formula & system & functional & remark & result \\
\hline
MgO & Fe at an interstitial site (Fe$_{\mathrm{i}}$) & DFT-r2SCAN & - & Bader charge of the Fe atom (defect charge +3) 1.37 e; Bader charge of the Fe atom (defect charge +2) 1.01 e; Bader charge of the Fe atom (defect charge +1) 0.48 e; Bader charge of the Fe atom (defect charge 0) -0.13 e \\
Cu2O(100) with 5.6 bridging OH per nm² (a model of copper's native oxide) & reaction C4H10O3P* + H2O → BuPO3H2 + OH* at a full inhibitor layer of butylphosphonic acid (bound by BuPO3H2 + OH* → PC4H10O3* + H2O; 5.6 per nm²), 1.43 nm² cell, gas at 10 Pa & transition-state theory on r2SCAN+rVV10 & this method missed its lab check on layers' densities and losses; a higher saddle may lie on the way & log10 of the net rate per site in s⁻¹, ignoring competing reactions (150 °C) -12.5; log10 of the net rate per site in s⁻¹, ignoring competing reactions (250 °C) -10.0; log10 of the net rate per site in s⁻¹, ignoring competing reactions (350 °C) -8.2; log10 of the net rate per site in s⁻¹, ignoring competing reactions (450 °C) -7.0 \\
amorphous In-Ga oxide (In:Ga = 3:1) & In atom (bonded to 5 O; 2.69 Å from the defect) at interstitial H (charge -1; as a hydroxyl; nearest metals In at 2.7 Å, In at 2.7 Å, In at 2.7 Å, Ga at 2.8 Å and In at 3.2 Å) & DFT-r2SCAN & not checked against measurements; a learned potential made the glass; metals trap two of the electrons, and in HSE06 such forms are almost never as stable as charge +1; includes a lasting rearrangement of the glass; without the cell's charged background, about 0.2 eV higher per unit of positive charge; with the core hole its sign may differ & initial-state In 1s binding-energy shift (relative to its element's mean in the defect-free film) -0.07 eV; initial-state In 1s binding-energy shift (relative to the same atom without the defect) 0.12 eV \\
slab model of the orthorhombic Pca21 HfO$_{2}$ (011) surface (free-standing, 8 cation layers) & polar direction c, surface excess of 3 O per 37 Å² on each side, as peroxo species & r2SCAN on r2SCAN+rVV10 geometries & not checked against measurements & energy of the crystal that it was cut from relative to the bulk monoclinic (P21/c) phase 61.7 meV per cation; vacuum level at the polarization's positive face minus that at its negative face -1.24 eV \\
perovskite cell of 8 SrTiO$_{3}$ units with 4 of its strontium atoms replaced by barium & one quasi-random cell, (001) film at +3% biaxial strain, space group Ama2, pseudocubic axes a ≤ b, single domain at 0 K and fixed strain & DFT (LDA) & the same calculation in r2SCAN+rVV10 missed its lab check; for one orientation of the dopants; the cell is polar, so this may be a frozen ferroelectric's response; omits the quantum motion that keeps real SrTiO3 non-polar & mean static permittivity 48.7; static permittivity normal to the film 62.5; static permittivity along a 41.8; static permittivity along b 41.8; static permittivity along c 62.5 \\
RuSi thermal ALD (RuH$_{2}$(PF$_{3}$)$_{4}$/purge/Si$_{3}$H$_{8}$/purge) on RuSi(110) (CsCl-type, Ru/Si-terminated) & doses: 10 Pa for 2 s then 100 Pa for 10 s, with 5 s purges & a mean-field microkinetic model on RPBE//rev-vdW-DF2 (worse than guessing on published processes) & this model missed its lab check; growth from the precursor alone may be false; no growth of RuSi; that may be false, as this functional puts deposition too far uphill & net Ru growth per cycle (100 °C) 0.00 atoms/nm²; net Si growth per cycle (100 °C) 0.00 atoms/nm²; net Ru growth per cycle (200 °C) 0.00 atoms/nm²; net Si growth per cycle (200 °C) 0.00 atoms/nm²; net Ru growth per cycle (300 °C) 0.00 atoms/nm²; net Si growth per cycle (300 °C) 0.00 atoms/nm² \\
gas-phase reaction Ru(tmm)(CO)2 + C6H5OH → RuH(OC6H5)(tmm)(CO)2 & second reactant: a molecular model of a phenolic hydroxyl; surface modeled: an oxidised carbon mask, or a resist; tmm: trimethylenemethane & PBE0-D3(BJ)//ωB97X-D3(BJ) (ωB97X-V for some structures) & not checked against measurements; a species has a lower, rearranged form; a species is a high-lying triplet, not what would really form & reaction enthalpy at 298 K 141.8 kJ/mol \\
gaseous MoCpH(CO) & name: carbonyl(cyclopentadienyl)hydridomolybdenum & ωB97M-V//ωB97X-D3(BJ) & not checked against measurements & vertical ionization energy 6.87 eV; adiabatic ionization energy 6.66 eV; vertical electron affinity 0.88 eV \\
gaseous In(vinyl)2 & name: divinylindium & binary-encounter-Bethe (BEB) theory on Hartree-Fock orbitals with an ωB97M-V threshold & not checked against measurements & total electron-impact ionization cross section at 8 eV 0.188 Å²; total electron-impact ionization cross section at 10 eV 0.596 Å²; total electron-impact ionization cross section at 12 eV 1.68 Å²; total electron-impact ionization cross section at 15 eV 3.42 Å²; total electron-impact ionization cross section at 20 eV 6.31 Å²; total electron-impact ionization cross section at 30 eV 10.3 Å² \\
OH-functionalized amorphous SiO$_{2}$ at 4.1 OH/nm² & etch step (*O)SiCl3 + HF(g) → *OH + SiCl3F(g) (HF breaking the last Si-O back bond; once the site has reacted with 2 HCl), cleavage of the 1.61 Å bond of the Si initially coordinated by O at 1.61 Å and Cl at 2.01, 2.03 and 2.04 Å, cell area 1.45 nm² & r2SCAN+rVV10 & not checked against measurements; a better way to the gas may need less; one patch of a glass that a learned potential made; one site of one small amorphous model; the surface is metastable, as it has a lower form & desorption energy of the gaseous product 0.33 eV \\
*NbBr$_{5}$ → *NbBr$_{4}$ + *Br on NbSi$_{2}$(10-12) (Si-terminated) & - & harmonic transition-state theory on RPBE//rev-vdW-DF2 & it probably has a faster way to split & log10 of the forward rate constant in s⁻¹ (200 °C) 11.5; log10 of the forward rate constant in s⁻¹ (300 °C) 11.7; log10 of the forward rate constant in s⁻¹ (400 °C) 11.8; log10 of the backward rate constant in s⁻¹ (300 °C, per site at unit coverages) 2.4; log10 of the reaction probability per collision from the gas (300 °C) 0.0 \\
gas-phase ligand exchange Ir(MeCp)(cod) + Al(CH3)3 → Ir(CH3)(cod) + Al(MeCp)(CH3)2 & cod: 1,5-cyclooctadiene & transition-state theory with Eckart tunneling on ωB97M-V//ωB97X-D3(BJ) & not checked against measurements; in ωB97M-V at 300 °C it's limited by the products' separation, so only an upper bound; part of the path wasn't followed, so the barrier may be higher & log10 of the reaction probability per collision (100 °C, high-pressure limit) -24.6; log10 of the reaction probability per collision (200 °C, high-pressure limit) -19.2; log10 of the reaction probability per collision (300 °C, high-pressure limit) -15.6; log10 of the reaction probability per collision (400 °C, high-pressure limit) -13.1 \\